- single Cu adatom at a B-type step on Cu(111) with 50% Bi in the edge row, at every other site: r²SCAN+rVV10 (remark: the adatom is metastable, as it's lower once it enters or rearranges the surface; the adatom is partly embedded, or the surface buckles under it; the added element's arrangement is assumed) nearest-neighbor Cu distance at the step foot 2.38 Å, Bader partial charge at the base of the step 0.01 e, absolute Hirshfeld spin moment at the foot of the step 0.00 μ_B